{"formula": "Ba8PtAg2Au", "sg": "P2/m", "xc": "DFT (r2SCAN)", "plasma frequency [eV]": 2.02, "rms Fermi velocity [×10⁵ m/s]": 2.98, "resistivity times mean free path [×10⁻¹⁶ Ω m²]": 39.5, "lowest plasma frequency [eV]": 1.73, "highest plasma frequency [eV]": 2.26, "resistivity times mean free path along best axis [×10⁻¹⁶ Ω m²]": 31.8}
{"formula": "monoclinic Sb2F7", "sg": "P2_1/m, #11", "xc": "r²SCAN+rVV10", "elastic constant (C44) [GPa]": 16.8, "elastic constant (C55) [GPa]": 8.0, "elastic constant (C66) [GPa]": 8.5, "elastic constant (C15) [GPa]": 0.2, "elastic constant (C25) [GPa]": 1.3, "elastic constant (C35) [GPa]": 1.1}